{"formula": "GaV2C", "sg": "P6_3/mmc", "case": "Co incorporated on the Ga sublattice, site fraction 1/8", "xc": "MACE-MPA-0 (machine-learned potential)", "ΔE_sub [eV]": 1.40}
{"formula": "BiSb7O14", "sg": "P1", "xc": "r²SCAN", "onset of the high-absorption region (α ≥ 10/μm) [eV]": 3.427, "reflectance (589 nm) [%]": 16.38, "n(589 nm)": 2.360, "k at 589 nm": 0.000, "n(193 nm)": 2.191, "k at 193 nm": 1.260}
{"formula": "C54 TiSi2", "case": "W incorporated on the Si sublattice, site fraction 1/24", "xc": "HISS+SOC", "density of states within about 0.4 eV of the Fermi energy [states/eV per atom]": 0.308}
{"formula": "In4CdSb4Se", "sg": "Cm", "case": "neutral antisite Sb on the In sublattice (site 4 of 4), supercell size: 30 atoms, reference: pure elements", "xc": "HSE06", "remark": "doubtful: it includes the strain energy of another functional's geometry", "defect formation energy [eV]": 1.86}
{"formula": "Sn6S2SeTe3(010) surface", "sg": "C2/m", "case": "slab thickness = 12.9 Å", "xc": "BEEF-vdW", "valence band maximum below the vacuum level [eV]": 4.65}
{"formula": "Co4RhTi", "sg": "F-43m", "case": "neutral Co monovacancy, 24-atom supercell", "xc": "PBEsol", "remark": "doubtful", "average outward breathing displacement of the defect's nearest neighbours [Å]": -0.118, "maximum host-atom displacement [Å]": 0.131}
{"formula": "CuTi5", "sg": "Cmmm", "xc": "optPBE-vdW", "density of states within about 0.4 eV of the Fermi energy [states/eV per atom]": 1.521}
{"formula": "CoLa2Si", "sg": "R3m", "xc": "PBEsol", "density of states within about 0.4 eV of the Fermi energy [states/eV per atom]": 1.201}